DFT results

formula  symmetry  functional  density of states within about 0.4 eV of the Fermi energy [states/eV per atom]  degree of spin polarisation around E_F [%]  largest local spin magnetic moment μ_spin [Bohr magnetons]
NbV3O8  #10  PBE  0.478  92.22  1.489